Task: estimate the optB88-vdW result for tetragonal AgKLiO₄V in I4̄ (remark: doubtful: it includes the strain energy of another functional's geometry).
Answer: excess enthalpy over a mechanical mixture of I4̄2m KAg₂VO₄ and I4̄2m KLi₂VO₄ -20.78 meV atom⁻¹